Calculated properties

gas-phase ligand exchange between RuCl4 and Zn(C2H5)2 to form Ru(C2H5)Cl3 and Zn(C2H5)Cl; ωB97X-D3(BJ); Zn–C interatomic distance for the bond undergoing reaction in the second reactant: 1.96 Å; MBO of the reacting Zn–C bond in reactant 2: 0.97; Hirshfeld atomic charge q(Zn) in the second reactant: 0.48 e
activated complex in the gas-phase protolytic reaction between ZnH(C2H5) and H2 that yields ZnH2 and C2H6, on the singlet potential energy surface; ωB97X-D3(BJ); interatomic distance R(Zn-C) of the cleaving bond: 2.17 Å; Mayer bond order of the scissile zinc–carbon bond: 0.55; breaking H–H bond length: 1.09 Å; Mayer bond order of the breaking H-H bond: 0.36; forming Zn–H bond length: 1.78 Å; Mayer bond order of the incipient Zn···H bond: 0.49